DFT results

Q: What does scalar-relativistic r²SCAN give for a free pair of neutral boron and tungsten atoms (energetically most favorable electronic state identified)?
A: The energy gap between the two lowest electronic configurations found at 1.6 Å is 0.68 eV and the energy gap between the two lowest electronic configurations found at 1.8 Å is 0.02 eV.

Task: estimate the ωB97M-V//ωB97X-D3(BJ) result for the AsHF + F⁺ dissociation channel of isolated AsHF₂⁺ (remark: not checked against measurements).
Answer: dissociation energy at 0 K 11.14 eV

Q: What does ωB97M(2)//PBE0-D3(BJ) give for the gas-phase reaction PdCp(allyl) → PdCp + allyl (remark: not checked against measurements; a structure keeps a stray imaginary mode)?
A: The ΔH_diss(298 K) of the bond is 327.0 kJ mol⁻¹.

Task: estimate the r²SCAN + T-matrix and Boltzmann transport result for interstitial Al (Alᵢ) in β-silicon nitride (q = +3, defect density 1×10²⁰ cm⁻³, without phonon-carrier scattering, orientational average) (remark: this method missed its lab check on dopants that give free carriers; the defect's scattering is probably a little low; this method makes the pure crystal's conductivity far too high; a defect's relative effect may be much too large).
Answer: suppression of the phonon thermal conductivity at 300 K 44 %

Q: What does CCSD(T)//ωB97X-D3(BJ) give for the gas-phase abstraction reaction of WF₆ with CH₃ to give WF₅ and CH₃F (remark: the same calculation in ωB97M-V missed its lab check on activation energies; strong spin-orbit coupling is left out; its basis overbinds saddles with such heavy atoms, so the barrier is probably too low)?
A: The ΔH‡(298 K) relative to separated reactants on the doublet surface is 92.9 kJ mol⁻¹.

Q: What does r²SCAN+rVV10 give for the reaction Ru(PhEt)(Et-chd) → Ru(PhEt)* + Et-chd* (Ru(PhEt)(Et-chd) = (1-ethyl-1,4-cyclohexadiene)(ethylbenzene)ruthenium) at a full inhibitor layer of acetic acid (bound by AcOH → C2H3O2* + ½ H2; 7.6 per nm²) on bare (0001) face of ruthenium (1.57 nm² surface unit cell) (remark: not checked against measurements; a structure isn't fully relaxed; a surface atom is drawn up, over an unknown barrier; from a constrained structure, not a true saddle; its electronic state is in doubt)?
A: The TS energy relative to separated reactants is 5.97 eV, the activation barrier relative to the adsorbed state is 6.51 eV and the ΔETS = ETS(with inhibitor) − ETS(without inhibitor), best site on each surface is 8.08 eV.

Task: estimate the HSE06 result for near-interfacial V_O defect containing 2 added H atoms, a-HfO₂ on a-InGa₃Zn₂O₈ (within non-crystalline HfO₂, 5.8 Å from interface no. 1) (remark: one site in one model; the passivant doesn't stay bonded at the defect).
Answer: total spin moment in charge state +4 0.00 μB

Q: What does ωB97M-V//ωB97X-D3(BJ) give for the gas-phase dissociative electron attachment e⁻ + Ga(CH2Ph)Cl2 → Ga(CH2Ph)Cl⁻ + Cl (remark: not checked against measurements)?
A: The Eth (thermochemical, 0 K) is 2.03 eV.

Q: What does r²SCAN-D4//ωB97X-D3(BJ) give for the gas-phase dissociative ionization e⁻ + SiH3CH2SiH2Me → CH3SiH2CH2SiH2⁺ (rearranged) + H + 2 e⁻ (parent molecule: 1,3-disilabutane) (remark: not checked against measurements)?
A: The Eth (thermochemical, 0 K) is 10.04 eV.

Q: What does PBE0-D3(BJ)//ωB97X-D3(BJ) give for the gas-phase dissociative ionization e⁻ + GeCl4(NHMe2) → GeCl4 + HNMe2⁺ + 2 e⁻ (remark: not checked against measurements)?
A: The Eth (thermochemical, 0 K) is 8.38 eV.

Q: What does HSE06 give for an O atom (bonded to 2 Al at 1.69 to 1.73 Å with an angle of 120°; 3.4 Å from the defect's centre; 4.9 Å into the amorphous Al2O3 from the interface at the Ga face (0001) of Al0.25Ga0.75N) at an O vacancy (charge 0; 3.9 Å into the amorphous Al2O3 from the interface at the N face (000-1) of Al0.25Ga0.75N) in a stack of Al2O3 on Al0.25Ga0.75N(0001) (remark: one small model of the interface; the glass has partly ordered)?
A: The IAO-derived net atomic charge q(O) in the ground state is -0.96 e.

Q: What does LAK on r²SCAN geometries give for an O atom (bonded to 3 In at 2.08 to 2.11 Å) in amorphous In-Ga-O with In:Ga = 2:1 (defect-free quenched configuration #2) (remark: such values missed their lab check; a learned potential made the glass)?
A: The ¹⁷O quadrupole coupling constant (C_Q) is 3.88 MHz.

Task: estimate the optB88-vdW//rev-vdW-DF2 result for the bond scission of adsorbed SiH₂OH that gives SiH₂* and OH* on the Si-terminated (110) surface of Mo₃Si (remark: the same calculation in rev-vdW-DF2 missed its lab check).
Answer: activation barrier relative to the adsorbed reactant 0.20 eV

Task: estimate the PBEsol ΔSCF on r²SCAN+rVV10 geometries result for a C atom (in C9H15Pt; bonded to 2 H and C, and to Ir of the surface) of the adsorbed product of the step Pt(MeCp)Me3 → C9H15Pt* + H* (Pt(MeCp)Me3 dissociates at a C-H bond of the ring's methyl) on adsorbate-free Ir (111) facet (adsorption density 0.98 nm⁻²) (remark: its lab check passed, but had no case like this; the product may have lower forms).
Answer: C 1s XPS peak position on a Fermi-referenced binding-energy scale calibrated with one measured line 283.87 eV

Task: estimate the ωB97M-V//ωB97X-D3(BJ) result for the dissociation of rearranged CuHF⁺ into CuF and H⁺ in the gas phase (remark: not checked against measurements).
Answer: dissociation energy at 0 K 8.24 eV

Q: What does CCSD(T)//ωB97X-D3(BJ) give for the gas-phase DEA channel RuO₂(OH) + e⁻ → RuO₂⁻ + OH (remark: not checked against measurements; some of this molecule's thresholds have a large triples correction)?
A: The Eth (thermochemical, 0 K) is 1.03 eV.

Q: What does r²SCAN give for Re at the Σ5 (310)[001] symmetric tilt grain boundary in bcc Mo (one solute atom per 0.78 nm²) (remark: only its sign was checked against measurements)?
A: The ΔW_sep per solute atom (Rice-Wang), as-cleaved solute site, negative for embrittlement is 0.21 eV and the W_sep(segregated) − W_sep(clean), as-cleaved solute position is 0.04 J/m2.

Task: estimate the ωB97M-V//ωB97X-D3(BJ) result for gaseous Se(SiMe3) (name: (trimethylsilyl)selenium).
Answer: Se 4p AO contribution to the ionized MO (vertical ionization) 92 %, C 2p AO contribution to the ionized MO (vertical ionization) 5 % and RMS radius of the orbital vacated by vertical ionization 1.6 Å

Q: What does LAK on r²SCAN geometries give for a Zn atom (bonded to 4 O at 1.94 to 2.18 Å) in amorphous Ga-Zn oxide (Ga:Zn = 1:1) (defect-free, quenched sample 2) (remark: such values missed their lab check; a learned potential made the glass)?
A: The ⁶⁷Zn NQCC (C_Q) is 25.5 MHz.

Task: estimate the transition-state theory on r²SCAN+rVV10 result for one CO2 molecule in CH₂-bridged OSG (SiCOH) with CH₂ at 25% of the bridging sites (modeled as Si₃₂C₁₆O₄₈H₃₂) (at one cell's bottleneck, in a ring of 8 Si, 2 C and 6 O atoms, centred 2.06 Å from the nearest atom of the undisturbed glass, closest contact C to H 2.25 Å) (remark: not checked against measurements; the glass is a bond-switching model; uncertain by an order of magnitude or more; a real film may be far more permeable).
Answer: log10 P at 200 °C for that cell (dilute-gas permeability P in mol/(m·s·Pa)) -22.0 and log10 P at 400 °C for that cell (dilute-gas permeability P in mol/(m·s·Pa)) -20.1

Task: estimate the r²SCAN result for a vacancy–P defect pair (V_O–P_Si) in alpha-quartz silica (lowest-energy configuration for each charge state) (remark: not checked against measurements).
Answer: Ω_rel at q = 0 -6.7 Å^3

Q: What does optB88-vdW//r²SCAN+rVV10 give for the reaction Ru(tmm)(CO)3 → Ru(tmm)(CO)2* + CO (Ru(tmm)(CO)3 = tricarbonyl(trimethylenemethane)ruthenium) on a-InGaZnO₄ (6.9 OH/nm²) (1.16 nm² surface unit cell) (remark: r2SCAN+rVV10 missed its lab check on barriers; one patch of a glass that a learned potential made; the slab has a lower form)?
A: The activation barrier relative to the adsorbed state is 1.52 eV and the TS energy relative to separated reactants is 0.56 eV.

Q: What does PBE0-D3(BJ)/SMD//B3LYP-D4 give for Si–O scission in Si(OH)₃-OH by H₂F₃⁻(aq) (associative pathway, 3 additional explicit waters, etchant concentration 1 mol/L) (remark: this method missed its lab check)?
A: The Gibbs energy of activation at 25 °C taken as the largest increase from the reactants or any preceding minimum is 54.4 kJ mol⁻¹ and the log10(k_Eyring/s⁻¹) per bond at 25 °C with 1 mol/L etchant is 3.3.

Task: estimate the ωB97M-V//PBE0-D3(BJ) result for the gas-phase reaction GeH3(NHMe) → GeH4 + HN=CH2 (remark: not checked against measurements).
Answer: ΔH‡_298K for a single step 343.9 kJ mol⁻¹, one-step activation free energy at 298 K and 1 bar 347 kJ mol⁻¹, one-step activation free energy at 500 K and 1 bar 348 kJ mol⁻¹ and one-step activation free energy at 700 K and 1 bar 349 kJ mol⁻¹

Q: What does RPBE give for the Σ3 (112) symmetric tilt grain boundary about the [11̄0] axis in CsCl-type NiAl, with an interstitial B (areal solute density 1.24 atoms/nm²) (remark: not checked against measurements)?
A: The ΔE_seg, most stable site, referenced to the like site in bulk NiAl (negative for binding) is -1.60 eV.

Q: What does scalar-relativistic LDA give for a free pair of neutral bromine and rhenium atoms (lowest state found, E(AB) − E(A) − E(B)) (remark: not checked against measurements; lacks spin-orbit coupling, which matters here)?
A: The interaction energy at a separation of 1.1 Å is 130.0 eV, the interaction energy at a separation of 1.2 Å is 81.46 eV, the interaction energy at a separation of 1.3 Å is 50.89 eV, the interaction energy at a separation of 1.4 Å is 31.38 eV, the interaction energy at a separation of 1.5 Å is 18.83 eV and the interaction energy at a separation of 1.6 Å is 10.53 eV.

Task: estimate the ωB97M-V//ωB97X-D3(BJ) result for the reaction C₂F₃I(g) + e⁻ → CF₂CI⁺(g) + F⁻(g) + e⁻ (parent molecule: trifluoroiodoethylene) (remark: not checked against measurements).
Answer: Eth (thermochemical, 0 K) 10.43 eV

Q: What does HSE06 ΔSCF on r²SCAN geometries give for Zn on Si's site next to interstitial O in diamond cubic Si (Fd-3m) (charge 0, atom: O with 2 Si at 1.73 Å and 1 Zn at 2.05 Å, part of the defect) (remark: such values missed their lab check; one k-point can split like atoms by about 0.3 eV)?
A: The O 1s XPS chemical shift vs. interstitial O (q = 0) is 0.74 eV.

Task: estimate the r²SCAN-D4//ωB97X-D3(BJ) result for gaseous Si(O)MeF (name: fluoro(methyl)oxosilicon) (remark: not checked against measurements).
Answer: IP_vert 10.87 eV, first adiabatic ionization energy 10.34 eV, AEA 0.90 eV and vertical detachment energy of the anion 1.88 eV

Task: estimate the rev-vdW-DF2 result for a single molybdenum adatom on a bare AlN(101̄0) surface (adsorption only, no surface reaction) (remark: the same calculation in r2SCAN+rVV10 missed its lab check).
Answer: single-atom adsorption strength relative to the gas-phase atom (higher = more strongly bound) 2.76 eV

Q: What does CCSD(T)//ωB97X-D3(BJ) give for the gas-phase dissociative ionization e⁻ + PbOF2 → PbF2⁺ + O + 2 e⁻ (remark: not checked against measurements)?
A: The Eth (thermochemical, 0 K) is 12.17 eV.

Q: What does r²SCAN+rVV10 give for a full inhibitor layer of 1-octanethiol (bound by OctSH → C8H17S* + ½ H2) on bare (111) face of copper (lateral cell area 1.48 nm², 6.1 molecules per square nanometre) (remark: this method missed its lab check on layers' densities and losses)?
A: The average reaction energy per molecule is -1.91 eV and the reaction energy of re-inserting the least stable molecule into the layer is -2.49 eV.